First-principles data

Task: estimate the r2SCAN+rVV10 and HSE06 result for CrN₄H₁₀S₂O₈ (space group P1̄).
Answer: static dielectric constant 6.2

Q: What does PBEsol+U give for IrMgLa₂O₆ (space group R3̄)?
A: The static dielectric constant is 24.2.

Task: estimate the DFT (r2SCAN) result for NbScSr₂O₆ (space group C2/m).
Answer: static dielectric constant 41.3

Task: estimate the r2SCAN+U and r2SCAN+U+rVV10 result for K₂Mo₂O₅(C₂O₄)₂·2H₂O (space group P2₁/c).
Answer: static dielectric constant 6.3

Q: What does r2SCAN+U and HSE06 give for BaFe₂P₄O₁₄ (space group P1̄)?
A: The static dielectric constant is 8.4.

Q: What does r2SCAN and r2SCAN+rVV10 give for ZnCdTe₂ (space group P4̄m2)?
A: The static dielectric constant is 10.5.

Task: estimate the r2SCAN and HSE06 result for Cu2ZrF8 (space group I222).
Answer: static dielectric constant 7.2

Q: What does r2SCAN and HSE06 give for IrZnBa₂O₆ (space group Fm3̄m)?
A: The static dielectric constant is 25.7.